DFT results

At the r²SCAN+SOC level, AgGa<sub>2</sub>PtSr (100) [#129] (8.8 Å thick film) (remark: doubtful: it includes the strain energy of another functional's geometry) shows a specific surface energy of 0.97 J/m².
At the WC level, Al<sub>2</sub>CoRh (110) [#225] (16.4 Å thick film) shows an E<sub>vac</sub> − E<sub>F</sub> of 4.97 eV.
According to PET-MAD-S 1.6 (machine-learned potential), YGa2AlN4 [Pmm2] has a K<sub>0</sub> of 165 GPa.
According to vdW-DF-cx, the Br<sub>Cl</sub> defect (site 1 of 2) in AgCl<sub>6</sub>Cs<sub>2</sub>Pb [#87] (1 of 18 replaced) has an average DOS within approximately ±0.4 eV of the Fermi level of 0.152 states/eV per atom.
According to r²SCAN+rVV10, the neutral Va<sub>Ti</sub> defect in O<sub>4</sub>TiZn<sub>2</sub> [#227] (28-site supercell, all Δμ = 0 relative to the elemental phases) has a defect formation enthalpy ΔH<sub>f</sub> of 14.63 eV.
According to r²SCAN+SOC, Ba<sub>3</sub>Pb<sub>5</sub> (110) [#63] (14.0 Å thick film) (remark: doubtful: it includes the strain energy of another functional's geometry) has a specific surface energy of 0.44 J/m².
According to BEEF-vdW, Mo substituting for Os in Os2B3 [P63/mmc] (1 in 16) has an average DOS within approximately ±0.4 eV of the Fermi level of 0.190 states/eV per atom.
According to HSE06 hybrid DFT, the (110) surface of Pt3Zn2 [P4/mmm] (6.0 Å film) has an E<sub>vac</sub> − E<sub>F</sub> of 5.00 eV.
According to SevenNet-0 (machine-learned potential), GeSe<sub>2</sub>Te<sub>3</sub>Y<sub>6</sub> [#12] has a polycrystalline shear modulus in the Voigt-Reuss-Hill approximation of 20.71 GPa, a Hill-averaged Young's modulus of 56.24 GPa, a polycrystalline Poisson's ratio ν (Hill average) of 0.357, a longitudinal acoustic velocity (polycrystalline average) of 3.983 km s⁻¹, a shear sound speed (polycrystalline) of 1.876 km s⁻¹ and a Debye temperature from elastic constants of 209.6 K.
At the BEEF-vdW level, Bi substituting for Se (site 2 of 6) in HfPt3Se6Te2 [P3m1] (1 in 18) (remark: doubtful: it includes the strain energy of another functional's geometry) shows a ΔE<sub>sub</sub> of 0.52 eV.
According to r2SCAN meta-GGA, the As<sub>Nb</sub> defect in Cu<sub>3</sub>Nb<sub>2</sub>O<sub>8</sub> [#2] (1 of 4 replaced) (remark: not the ground state) has an average DOS within approximately ±0.4 eV of the Fermi level of 0.049 states/eV per atom, a spin polarization ratio near the Fermi energy of -14.42 %, a net spin magnetic moment per cell of 5.999 Bohr magnetons and a maximum site-projected spin moment of 0.661 Bohr magnetons.
According to DFT (PBEsol), the (101) surface of Cu4Al [I4/m] (9.2 Å film) has an average DOS within approximately ±0.2 eV of the Fermi level of 0.307 states/eV per atom.